Simulation summary

crystal, space group, theory, remark, top zone-centre optical mode [1/cm]
monoclinic Pt2AgAu, "P2/m, #10", HISS, without LO-TO splitting, 203
D022 vanadium trialuminide, -, PBEsol, without LO-TO splitting, 392